Computed values

The Au_{C} defect in diamond (C) (spin-polarized, total moment 2 μB at charge state +1 and 3 μB at charge state 0) was studied in r2SCAN (remark: the spin is unsure; such energies were too low in their lab check), where its vertical emission energy for radiative capture of an electron by the defect in charge state +1 equals 2.91 eV, its vertical excitation energy from the defect level to the CBM, initial charge state 0 equals 3.21 eV, its vertical PL energy, valence band hole captured by the defect at q = 0 equals 1.15 eV and its vertical photoionization energy for hole emission from charge state +1 equals 1.45 eV.

Within DD-r2SCAN, the Al_{Hf} defect in HfO2 [Pca2_1, orthorhombic] (spin-polarized, total moment 1 μB at charge state 0 and 0 μB at charge state -1) (remark: the same atoms are lower as another defect; such values missed their lab check) is found to have a vertical emission energy for radiative capture of an electron by the defect in charge state 0 of 3.82 eV, a vertical excitation energy from the defect level to the CBM, initial charge state -1 of 6.74 eV, a vertical PL energy, valence band hole captured by the defect at q = -1 of 0.14 eV and a vertical photoionization energy for hole emission from charge state 0 of 3.05 eV.

The O_{i} defect in cubic Y2O3 [Ia-3, cubic] (spin-polarized, total moment 1 μB at charge state +1 and 0 μB at charge state 0) was studied in HISS (remark: such values missed their lab check), where its vertical emission energy for radiative capture of an electron by the defect in charge state +1 equals 3.43 eV.

The Sb_{Zr} defect in m-ZrO2 (spin-polarized, total moment 0 μB at charge state +1 and 1 μB at charge state 0) was studied in DD-r2SCAN (remark: one charge is never the lowest (negative U); the host also self-traps holes; such values missed their lab check), where its vertical PL energy, valence band hole captured by the defect at q = 0 equals 2.45 eV and its vertical photoionization energy for hole emission from charge state +1 equals 5.51 eV.